First-principles data

* α-aluminium oxide (R-3c), defect pair of Cl at the O position and Zn at the Al position, charge +1, spin 1/2, about C1 symmetry, nucleus: O with 3 Al at 1.82 to 1.92 Å, 2.68 Å from the atom with the most spin: DFT-HSE06 ¹⁷O HFC principal value Aii (lowest in magnitude) 0.57 MHz, intermediate-magnitude principal value of the ¹⁷O hyperfine tensor 0.64 MHz, principal component of A(¹⁷O) with the largest absolute value -13.2 MHz, core spin-polarisation contribution to A_iso(¹⁷O) 3.54 MHz
* monoclinic HfO2 (P21/c), Se on O's site, charge +3, spin 1/2, on the O site with 3 Hf at a mean 2.08 Å, about C1 symmetry, nucleus: O with 3 Hf at 2.07 to 2.16 Å, 2.53 Å from the atom with the most spin: DFT-HSE06 (remark: this charge is never the stable one) ¹⁷O HFC principal value Aii (lowest in magnitude) -18.5 MHz, intermediate-magnitude principal value of the ¹⁷O hyperfine tensor -18.7 MHz, principal component of A(¹⁷O) with the largest absolute value -73.1 MHz, core spin-polarisation contribution to A_iso(¹⁷O) 15.1 MHz
* monoclinic gallia, Bi at the Ga position, charge +1, spin 1/2, on the Ga site with 6 O at a mean 2.00 Å, about Cs symmetry, nucleus: O with 2 Ga at 1.84 Å and 1 Bi at 2.14 Å, 2.14 Å from the atom with the most spin: DFT-HSE06 ¹⁷O HFC principal value Aii (lowest in magnitude) -76.3 MHz, intermediate-magnitude principal value of the ¹⁷O hyperfine tensor -76.8 MHz, principal component of A(¹⁷O) with the largest absolute value -134 MHz, core spin-polarisation contribution to A_iso(¹⁷O) 14.6 MHz
* ordered Hf0.5Zr0.5O2 (Pc), defect pair of Ta at the Hf position and an O vacancy, polar orthorhombic phase, Hf and Zr in alternate (001) planes, charge 0, spin 1/2, on the O site with 2 Hf and 2 Zr at a mean 2.19 Å, about C1 symmetry, nucleus: O with 2 Hf at 2.03 to 2.13 Å and 1 Zr at 2.16 Å, 3.5 Å from the atom with the most spin: DFT-HSE06 ¹⁷O HFC principal value Aii (lowest in magnitude) -2.60 MHz, intermediate-magnitude principal value of the ¹⁷O hyperfine tensor -2.76 MHz, principal component of A(¹⁷O) with the largest absolute value -7.26 MHz, core spin-polarisation contribution to A_iso(¹⁷O) 1.04 MHz